crystal  space group  case  theory  ionization energy [eV]
As2BaMg2  I4/mmm  (100) surface, 17.2-Å-thick slab  DFT (r2SCAN)  4.0